When Ti adlayer on the Al-terminated Al3Ti(110) surface (periodic surface cell of 1.4 square nanometres) is calculated with RPBE//rev-vdW-DF2 (remark: not checked against measurements; the surface itself rearranges; the program warned about an electronic state), the mean formation energy per adsorbate (17.1 per nm², against Ti(s)) is 0.23 eV and the mean formation energy per adsorbate (17.9 per nm², against Ti(s)) is 0.22 eV.